First-principles data

formula; symmetry; method; remark; bulk modulus [GPa]
Ba4ClF7; Pm; PET-MAD-S 1.6 (machine-learned potential); -; 34
AlB4N5; I-4; GFN1-xTB (tight binding); -; 298
HfWGe2Si2; P4mm, No. 99; PBEsol; -; 165
Zr2CuZn; P4/mmm, No. 123; HSE12s; -; 111
LuCuOTe; P4/nmm, No. 129; SevenNet-0 (machine-learned potential); -; 80
ordered Ba0.25Ca0.75O; P4/mmm, No. 123; PBEsol; -; 96
Na2La2SSe3; P3m1; PBEsol; -; 37
WNi3Pd; Cm, No. 8; SevenNet-0 (machine-learned potential); doubtful: it relaxed to a cell whose proportions differ from the given one's by over 8%; 241
Hf5Cd; P4/mmm; HSE06; -; 102
LuSbS4; C2/c, No. 15; SevenNet-0 (machine-learned potential); -; 62
KIrSe2; P-3m1, No. 164; SevenNet-l3i5 (machine-learned potential); -; 58
CaRh3GaGe; P-6m2, No. 187; HSE06; -; 145
Zn5S4Te; I-4; PBEsol; -; 71
Ag2GaBSeS3; P1, No. 1; PET-OMAD-S (machine-learned potential); -; 70
Cs2KRhH6; Fm-3m, No. 225; LDA; -; 28
CaZn2In; P4/mmm, No. 123; HSE06; -; 41
MgHg2S3; Cmc21; PET-OMAD-S (machine-learned potential); -; 57
RbCu3SSe; P3m1, No. 156; HSE06; -; 14
ZnCdSn3O8; Cm, No. 8; PBEsol; -; 123
Sc2ZrZn; P4mm, No. 99; MACE-MPA-0 (machine-learned potential); -; 55
YGaO2Se; P4mm, No. 99; HSE06; -; 110
Zn2GaAl3O8; R-3m; PBEsol; -; 198
CuAl3As2Te2; P-4m2, No. 115; SevenNet-l3i5 (machine-learned potential); -; 59
PtCoSi; F-43m, No. 216; PBEsol; -; 221